| Formula | Symmetry | System | Theory | Remark | ²³Na nuclear quadrupole coupling constant [MHz] | N↑ − N↓ in the atom's Voronoi cell [electrons] |
|---|---|---|---|---|---|---|
| α-quartz SiO2 | P3221 | N on O's site next to interstitial Na, charge -1, spin 1/2, about C1 symmetry, nucleus: Na with 3 O at 2.25 to 2.27 Å and 1 N at 2.28 Å, part of the defect, 2.8 Å from the atom with the most spin | DD-PBE0 on HSE06 geometries | this charge is never the stable one | -4.68 | 0.128 |
| MgO | - | vacancy–Na complex (V(Mg)–Na(Mg)), charge 0, spin 3/2, about Cs symmetry, nucleus: Na with 6 O at 2.21 to 2.25 Å, part of the defect, 2.25 Å from the atom with the most spin | r²SCAN on HSE06 geometries | - | -1.57 | -0.003 |
| ZnO | - | Na–Ag complex (Na(Zn)–Ag(Zn)), charge -1, spin 1/2, about Cs symmetry, nucleus: Na with 4 O at 2.17 to 2.25 Å, part of the defect, 2.96 Å from the atom with the most spin | r²SCAN on HSE06 geometries | sensitive to the k-mesh | 1.49 | 0.003 |